Calculated properties

Crystal; System; Functional; Remark; O 1s core-level binding energy (CLBE, from the surface's pre-adsorption vacuum level, aligned to one measured peak) [eV]; O 1s binding energy shift relative to the substrate peak [eV]
amorphous HfO2 with 6.7 OH per nm²; "surface O atom (bonded to 3 Hf, and to Zr of the adsorbate; 2.6 Å below the adsorbate-free surface's top heavy atom) beside the adsorbed product of the step O-H* + Zr(NMe2)4 → O-Zr(NMe2)3* + HNMe2, coverage 0.84 per nm²"; PBEsol ΔSCF on r2SCAN+rVV10 geometries; "its lab check passed, but had no case like this; one small patch, and a learned potential made the glass; the product may have lower forms"; 534.90; 0.39